DFT results

- dissociation of adsorbed N$_2$ into 2 N adatoms on Mo(110) with NH preadsorbed at 7.1 nm⁻², slab cell with a surface area of 1.12 nm²: rev-vdW-DF2 (remark: this method missed its lab check on clean surfaces' barriers; the layer has a lower arrangement that the search missed; the layer rearranges into a higher form than its reference, and a lower one may exist; the search may have missed a lower arrangement of the layer; any barrier to entering the layer is left out) E$_{TS}$ − E(gas-phase reactant) -0.45 eV
- splitting of SiH(CH$_3$)$_3$* into SiH(CH$_3$)$_2$* and CH$_3$* on the (0001) face of ruthenium with preadsorbed silicon at 11.8 × 10¹⁴ cm⁻², slab cell with a surface area of 1.02 nm²: rev-vdW-DF2 (remark: this method missed its lab check on clean surfaces' barriers; the barrier may be too high, as the path starts above the reactants' lowest state; counts from the reactant's rearranged layer; the top may be too high, as its layer is in a higher form than the reactant's) E$_{TS}$ − E(gas-phase reactant) 0.83 eV
- reaction Rh(C2H4)2(Cp)* → Rh(cyclo[CCHCHCHCH])(C2H4)2* + H* on Rh(111) precovered with 12.7 H per nm², slab cell with a surface area of 1.57 nm²: r2SCAN+rVV10//rev-vdW-DF2 (remark: the same calculation in rev-vdW-DF2 missed its lab check on clean surfaces' barriers; any barrier to entering the layer is left out; the slab's lower magnetic state isn't used) E$_{TS}$ − E(gas-phase reactant) -0.95 eV